Computed values

[LAK with a full core hole on r²SCAN geometries] InGaZnO4 (amorphous, low density, 5.24 g/cm³), O atom (neighbours Ga at 1.89 Å (which has 4 O), In at 2.25 Å (5 O), In at 2.29 Å (5 O), In at 2.36 Å (5 O); 2.66 Å from the defect) at an O vacancy (charge +2; the missing O was bonded to 1 In, 1 Ga and 1 Zn; nearest metals In at 2.2 Å, Zn at 2.7 Å, Ga at 2.8 Å, Zn at 3.0 Å and Zn at 3.2 Å) (remark: such values missed their lab check; a learned potential made the glass): E_onset(with defect) − E_onset(without defect) for the same atom's O K-edge absorption = -0.47 eV, shift of the intensity-weighted mean energy of the O K-edge absorption vs. the same atom with the defect absent = -0.06 eV
[r²SCAN with a full core hole] amorphous oxide with a metal composition of In:Ga:Zn = 1:3:2, O atom (of those within 4 Å) whose 1s level changes most at an O vacancy (charge +2) (remark: such values missed their lab check; a learned potential made the glass; some sites include a lasting rearrangement of the glass): ΔE_onset at the O K absorption edge (same atom, with defect minus without), mean over the 5 sites with 1 In + 2 Ga coordination = -0.28 eV, shift of the O K-edge absorption onset relative to the same atom without the defect, mean over the 6 sites bonded to 1 In, 2 Ga and 1 Zn = 0.24 eV, shift of the O K-edge absorption onset relative to the same atom without the defect, mean over the 3 sites bonded to 1 In, 1 Ga and 1 Zn = -0.73 eV, shift of the O K-edge absorption onset relative to the same atom without the defect, mean over the 3 sites bonded to 1 In, 1 Ga and 2 Zn = 0.03 eV
[r²SCAN with a full core hole] amorphous oxide with a metal composition of In:Ga:Zn = 1:1:2, O atom (neighbours Ga at 1.92 Å (which has 4 O), Zn at 1.97 Å (4 O), Zn at 1.99 Å (4 O), Zn at 2.05 Å (4 O); 2.48 Å from the defect) at an O vacancy (charge +2; the missing O was bonded to 1 In and 3 Zn; nearest metals Zn at 2.0 Å, Zn at 2.0 Å, Zn at 2.3 Å, In at 2.4 Å and In at 3.3 Å) (remark: such values missed their lab check; a learned potential made the glass; includes a lasting rearrangement of the glass): E_onset(with defect) − E_onset(without defect) for the same atom's O K-edge absorption = -0.10 eV, shift of the intensity-weighted mean energy of the O K-edge absorption vs. the same atom with the defect absent = -0.21 eV